| compound | space group | case | functional | remark | result |
|---|---|---|---|---|---|
| SiO2/Si(001) stack (structure 3) | - | Si vacancy (charge -1; spin moment 1 μB; 8.8 Å into the Si from the interface; nearest its centre are Si at 0.8 Å, Si at 2.1 Å and Si at 2.2 Å) in a stack | PBEsol on HSE06 geometries | atoms' shifts narrowly missed their lab check; one small model of the interface; atoms move off their sites | initial-state Si 2p binding energy shift due to the defect, for a single atom 0.8 Å from the defect centre 0.56 eV; initial-state Si 2p binding energy shift due to the defect, for a single atom 2.1 Å from the defect centre -0.15 eV; initial-state Si 2p binding energy shift due to the defect, for a single atom 2.2 Å from the defect centre -0.28 eV; initial-state Si 2p binding energy shift due to the defect, for a single atom 2.3 Å from the defect centre -0.20 eV; initial-state Si 2p binding energy shift due to the defect, for a single atom 3.4 Å from the defect centre -0.06 eV; initial-state Si 2p binding energy shift due to the defect, for a single atom 3.5 Å from the defect centre -0.42 eV |
| Al3Sc on Al/Sc-terminated Al3Sc(111) (thermal ALD, dosing order: Sc(Me-amd)3, Al(CH3)2Cl, H2) | - | doses: 10 Pa for 2 s then 100 Pa for 10 s then 100 Pa for 10 s, with 5 s purges, Me-amd: N,N'-dimethylacetamidinate | a mean-field microkinetic model on r2SCAN+rVV10//rev-vdW-DF2 (worse than guessing on published processes) | this model missed its lab check; the precursor already loosens a ligand as it lands; the model has no sink for the precursor's carbon, so any that stays limits growth; saturation is unsure, as dense layers rebuild the surface; no growth of Al3Sc, with solid AlN favoured; that may be false, as this functional puts deposition too far uphill; not yet steady | net areal density of Al atoms added per cycle at 200 °C 0.40 atoms/nm²; net areal density of Sc atoms added per cycle at 200 °C 0.0073 atoms/nm² |
| aqueous-phase Si-H cleavage reaction between HF and the SiH(SiH3)2-H cluster representing silicon | - | 3 extra explicit H2O, [etchant] = 1 M, associative pathway | PBE0-D3(BJ)/SMD//B3LYP-D4 | this method missed its lab check | ΔG(separated reactants → reactant complex) at 25 °C 28.6 kJ/mol; free energy of activation from the separated reactants to the first transition state at 25 °C (Si–F bond formation with 2 hydrogen transfers) 84.1 kJ/mol; free energy of the adduct intermediate relative to the isolated reactants at 25 °C 84.2 kJ/mol; ΔGPC relative to isolated reactants (T = 25 °C) -12.9 kJ/mol |
| C2H5 overlayer on Ru(10-11) | - | 0.93 nm² of surface per periodic cell | r2SCAN+rVV10//rev-vdW-DF2 | at best metastable in rev-vdW-DF2; a forced packing, past saturation | adlayer formation energy per adsorbate at 10.8/nm², with gaseous CH4 and H2 as reference states 2.10 eV |
| monoclinic (P21/c) HfO2 with Al on 12.5% of the cation sites, Ge on 6.25% of the cation sites and compensating vacancies on 3.12% of the O sites | - | stress-free, one quasi-random Hf26Al4Ge2O62 cell | GGA-PBEsol | not checked against measurements | mean high-frequency relative permittivity 4.70 |
| gas-phase oxidative addition Ru(Me-amd)2(CO) + HCl → RuH(Me-amd)2Cl(CO) | - | Me-amd: N,N'-dimethylacetamidinate | r2SCAN-D4 on a saddle from the learned potential OrbMol-v2 | not checked against measurements; DFT didn't confirm this saddle | transition-state energy without ZPE or thermal corrections vs. the free reactants (singlet route, step 2 of 2) -57.5 kJ/mol |
| pair of neutral H and Ba atoms in vacuum | - | lowest state identified, spin-unrestricted SCF | scalar-relativistic r2SCAN | - | difference between the numbers of majority- and minority-spin electrons at 0.5 Å 1; difference between the numbers of majority- and minority-spin electrons at 0.6 Å 1; difference between the numbers of majority- and minority-spin electrons at 0.7 Å 1; difference between the numbers of majority- and minority-spin electrons at 0.8 Å 1; difference between the numbers of majority- and minority-spin electrons at 0.9 Å 1; difference between the numbers of majority- and minority-spin electrons at 1 Å 1 |
| α-MoSi2 | I4/mmm | Sb_Mo | GGA-PBEsol | not checked against measurements | Ω_rel 15.2 Å3; slope of the defect formation energy versus biaxial strain in the (001) plane (tensile positive) -382 meV/%; dE_f/dε (uniaxial stress ∥ [100], tensile ε > 0) -141 meV/% |